{"formula": "monoclinic MoSeTe", "sg": "Cm", "case": "2D sheet, number of layers: 1", "xc": "vdW-DF-C09", "remark": "doubtful", "ionization potential [eV]": 5.67}
{"formula": "orthorhombic Ag2GeS3 (100)", "sg": "Cmc21", "case": "5.8 Å thick layer", "xc": "PBEsol+D3(BJ)", "ionization potential [eV]": 5.70}